r²SCAN+rVV10 predicts that CuTlSbSe3 in P2_1/m, monoclinic has a number of electrons in occupied 6s states per Tl atom of 1.9, a barycentre of the filled part of the Tl 6s band referenced to the Fermi energy of -4.77 eV, a number of electrons in occupied 6p states per Tl atom of 1.1, a number of electrons in occupied 3d states per Cu atom of 9.7, a barycentre of the filled part of the Cu 3d band referenced to the Fermi energy of -2.37 eV and a number of electrons in occupied 5s states per Sb atom of 1.8.
DFT (r2SCAN) gives Ca2AmSbO6 in Pc a number of electrons in occupied 5p states per Sb atom of 1.0, a Sb 5p-band center vs. VBM (occupied states) of -5.64 eV, a number of electrons in occupied 2p states per O atom of 5.1 and an O 2p-band center vs. VBM (occupied states) of -3.38 eV.
DFT (r2SCAN) predicts that Li2HfF6 in P-31m has a number of electrons in occupied 5d states per Hf atom of 1.4, a Hf 5d-band center vs. VBM (occupied states) of -2.31 eV, a number of electrons in occupied 2p states per F atom of 5.6 and a F 2p-band center vs. VBM (occupied states) of -1.24 eV.
DFT (r2SCAN) predicts that Au2Ca3 in P4/mbm, tetragonal has a number of electrons in occupied 5d states per Au atom of 9.9 and a barycentre of the filled part of the Au 5d band referenced to the Fermi energy of -4.78 eV.
DFT (r2SCAN) predicts that Sc4RuGa3 in P4/mmm has a number of electrons in occupied 4p states per Ga atom of 2.4 and a barycentre of the filled part of the Ga 4p band referenced to the Fermi energy of -2.53 eV.
r²SCAN+rVV10 predicts that LiFrS in P4/nmm, tetragonal has a number of electrons in occupied 3p states per S atom of 5.4 and a S 3p-band center vs. VBM (occupied states) of -0.86 eV.
DFT (r2SCAN) predicts that Rh2Co in P4/nmm, tetragonal has a number of electrons in occupied 3d states per Co atom of 7.6, a barycentre of the filled part of the Co 3d band referenced to the Fermi energy of -3.06 eV, a number of electrons in occupied 4d states per Rh atom of 8.2 and a barycentre of the filled part of the Rh 4d band referenced to the Fermi energy of -3.06 eV.
DFT (r2SCAN) gives Zn3MgFr2F12 in R-3m, rhombohedral a number of electrons in occupied 3d states per Zn atom of 9.7, a barycentre of the filled part of the Zn 3d band referenced to the Fermi energy of -4.21 eV, a number of electrons in occupied 2p states per F atom of 5.7 and a barycentre of the filled part of the F 2p band referenced to the Fermi energy of -2.18 eV.